{"compound": "Cd2 Na3 Pa1 S6", "space_group": "C2/m, no. 12", "method": "r2SCAN shifted to the HSE06 gap", "refractive index at long wavelengths": 2.30, "electronic permittivity": 5.28, "refractive index at 589 nm": 2.43, "birefringence at long wavelengths": 0.114, "birefringence at 589 nm": 0.155, "Abbe number": 12}
{"compound": "Ga2 La1 Rh3", "space_group": "P6/mmm, no. 191", "method": "DFT (r2SCAN)", "elastic constant (C11) [GPa]": 245, "elastic constant (C12) [GPa]": 79.3, "elastic constant (C13) [GPa]": 115, "elastic constant (C33) [GPa]": 276, "elastic constant (C44) [GPa]": 74.3}
{"compound": "ScTaSi2O8", "space_group": "I-4m2", "method": "DFT (r2SCAN)", "energy above hull [meV/atom]": 35, "cohesive energy [eV/atom]": 6.89, "density [g/cm³]": 5.48, "formation energy with spin-orbit coupling [eV/atom]": -3.214}
{"compound": "Ba2HfF8", "space_group": "Pnma", "method": "DFT (r2SCAN)", "electrons per atom (filled shells, Ba 5p)": 5.9, "band centre from the valence band top (filled shells, Ba 5p) [eV]": -8.41, "electrons per atom (filled shells, Hf 5d)": 1.4, "band centre from the valence band top (filled shells, Hf 5d) [eV]": -2.71, "electrons per atom (filled shells, F 2p)": 5.7, "band centre from the valence band top (filled shells, F 2p) [eV]": -1.43}
{"compound": "Ag4 Cl1 F3", "space_group": "Pmmn, no. 59", "method": "DFT (r2SCAN)", "electron mass (along b) [m_e]": 0.37, "electron mass (along a) [m_e]": 0.38, "electron mass (along c) [m_e]": 0.38}
{"compound": "Ca2 F7 In1", "space_group": "P21/c, no. 14", "method": "DFT (r2SCAN)", "energy above hull [meV/atom]": 3, "cohesive energy [eV/atom]": 4.94, "density [g/cm³]": 4.40}
{"compound": "Cr5O2(PO4)2", "space_group": "P-1", "method": "r2SCAN+U", "bulk over shear modulus": 1.74, "longitudinal sound speed [km/s]": 5.59, "transverse sound speed [km/s]": 3.19, "mean sound speed [km/s]": 3.54, "Debye temperature [K]": 457, "minimum lattice thermal conductivity [W/(m K)]": 1.3}
{"compound": "P5 Rb1", "space_group": "Pmc21, no. 26", "method": "r2SCAN+rVV10", "volume [Å³/atom]": 25}